Simulation summary

We ran RPBE on r²SCAN geometries on Au on Ru's site in amorphous Ru50Zr50 (mean over sites) (remark: not checked against measurements; a learned potential made the glass; sites were chosen for an easy hop of the host's atom) and found that its dopant–vacancy pair binding energy, adjacent Ru vacancy, positive if attractive is 0.09 eV and its Em (hop into adjacent Ru vacancy) is 0.74 eV.